Simulation summary

Compound & Case & Method & Remark & Mean energy of the second-lowest majority-spin Nb d level in the conduction band (above the valence band edge) [eV] & Bottom of the second-lowest majority-spin Nb d level in the conduction band (above the valence band edge) [eV] & Top of the second-lowest majority-spin Nb d level in the conduction band (above the valence band edge) [eV] & Filling of the second-lowest majority-spin Nb d level in the conduction band [%] & Share on Nb of the second-lowest majority-spin Nb d level in the conduction band [%] \\
\hline
β-Ga$_{2}$O$_{3}$ (C2/m) with 4.17% Nb occupancy of the Ga sublattice (N_Nb = 1.6×10²¹ cm⁻³) & ordered neutral dopants, site CN = 6 (O neighbors), undoped-host lattice (r2SCAN), site sym. m, w/o SOC & TASK on r2SCAN geometries & not checked against measurements; dopant states pin the Fermi level, so the carrier count is an estimate & 5.16 & 5.12 & 5.18 & 0.0 & 80 \\